Simulation summary

a-InGaZnO4 (6.9 OH/nm²), surface Ga atom (bonded to 4 O, and to N of the adsorbate; 2.3 Å below the adsorbate-free surface's top heavy atom) beside intact adsorbed HNMe2, coverage 0.86 per nm² / PBEsol ΔSCF on r2SCAN+rVV10 geometries (remark: its lab check passed, but had no case like this; one small patch, and a learned potential made the glass; the surface is metastable, as it has a lower form; its calibration, in a metal, may not carry over) / Ga 2p3/2 XPS binding energy referred to the vacuum level of the surface before adsorption and calibrated to a single measured peak: 1121.94 eV